According to DFT-PBEsol, ScHf4N5 (I4/m) has an average DOS within approximately ±0.2 eV of the Fermi level of 0.267 states/eV per atom.

According to DFT-PBEsol, Mo6PtSi (Pm-3) (remark: doubtful) has an average DOS within approximately ±0.2 eV of the Fermi level of 0.436 states/eV per atom.